Computed values

1. BaCaO₆Zr₂ in Amm2, No. 38: GGA-PBEsol volume per atom 14 Å³/atom
2. HfZrSi2C4 in P3m1: GGA-PBEsol energy at which optical absorption first reaches 10 per micrometre 0.940 eV, reflectance (589 nm) 31.88 %, refractive index at 589 nm 3.415, k (589 nm) 0.748, refractive index at 193 nm 2.270, k (193 nm) 2.458
3. Cd₃S₂Te in P6₃mc, No. 186: r²SCAN Hill shear modulus 15.27 GPa, Hill Young's modulus EH 41.70 GPa, elastic tensor component C11 73.54 GPa, elastic tensor component C12 42.93 GPa, elastic tensor component C13 37.25 GPa
4. Ag₄La₅Sn in P4/mmm, No. 123: GGA-PBEsol density of states N(E) averaged over approximately EF ± 0.2 eV 1.046 states/eV per atom
5. FeMnNi₆ in P4/mmm, No. 123: MACE-MPA-0 (machine-learned potential) elastic tensor component C44 130.3 GPa, Poisson's ratio (Hill) 0.282, longitudinal wave velocity of the polycrystalline aggregate 6.286 km s⁻¹, S-wave velocity of the polycrystalline material 3.466 km s⁻¹, θD from elastic constants 512.4 K
6. Ga2Al2N3P in Cm: r²SCAN volume per atom 13 Å³/atom
7. Pb₃Pd₂ in P6₃/mmc, No. 194: GGA-PBEsol ΔHf -0.2 eV atom⁻¹
8. Co₂Mg₃Sc₂ in C2/m, No. 12: OFR2 density of states N(E) averaged over approximately EF ± 0.2 eV 0.655 states/eV per atom
9. CdSiCl6 in R-3: HSE calculated bandgap 3.6 eV
10. CdCu₂Ga₂S₆Zn in P1, No. 1, +2.4% biaxial strain in the (001) plane: PET-OMAD-S (machine-learned potential) volume per atom 20 Å³/atom
11. Br₂GeLa₂ in P3̄m1, No. 164, +1.12% shear strain between [1-100] and [11-20]: r2SCAN+D3(BJ) (remark: doubtful) hole eff. mass (directional harmonic avg.) 0.983 m₀
12. KUCuS3 in Cmcm, +1.5% uniaxial strain along [001]: HSE total magnetic moment per atom 0.3 Bohr magnetons per atom